Simulation summary

crystal	system	method	remark	O 1s core-level binding energy (CLBE, from the surface's pre-adsorption vacuum level, aligned to one measured peak) [eV]	O 1s chemical shift referenced to the substrate's own O 1s line [eV]
fluorinated monoclinic HfO2(-111), with 18.3 F per nm²	O atom (bonded to C and Al, and to Hf of the surface) of intact adsorbed AlMe2(OiPr), coverage 0.76 per nm²	PBEsol ΔSCF on r2SCAN+rVV10 geometries	its lab check passed, but had no case like this; the surface is metastable, as it has a lower form; a bond of the surface opens	539.23	1.40